DFT (r2SCAN) predicts that a neutral yttrium vacancy defect (VY) (14-fold site) in Ag1 Au2 Y3 in P4/mmm (24-atom simulation cell) has an average nearest-neighbor outward relaxation at the defect site of 0.013 Å and a displacement d<sub>max</sub> of the most displaced host atom of 0.519 Å.